Calculated properties

bare a-InGaZnO4, O atom (bonded to H and C, and to Zn of the surface; donating an H bond to O) of intact adsorbed iPrOH, adsorbate coverage of 0.86 per nm² by r2SCAN on r2SCAN+rVV10 geometries (remark: one small patch, and a learned potential made the glass) => Bader charge of O (ground state) -1.24 e, Bader charge of O (with the core hole, counting its charge) -0.76 e, adsorbate's gain of Bader electrons with the core hole (which overstates the charge transfer) 0.22
α-cristobalite SiO2(101) with 4.9 single silanols per nm², reaction O-AlMe2* + H2O + H2O → O-AlMe(OH)* + CH4 + H2O (co-reactant's ligand exchange; following O-H* + AlMe3 → O-AlMe2* + CH4; the grafted Al is bonded to one O and one OH of the surface), 1.63 nm² cell by r2SCAN+rVV10 => Bader charge of the reacting Al atom at the transition state 2.49 e, Bader charge of the reacting C atom at the transition state -0.72 e